Simulation summary

## Pca2_1 ZrO$_{2}$ (001) slab in vacuum (8 cation layers), c as the polar axis, each termination takes up 2 H$_{2}$O per cell of area 27 Å², terminations named for their as-cleaved polarity
r2SCAN+rVV10 results
remark: not checked against measurements; the film left that phase as it relaxed, and what it became depends on the search
average bond length in cation layer 7 from the positive polar surface: 2.127 Å
average bond length in cation layer 8 from the positive polar surface: 2.130 Å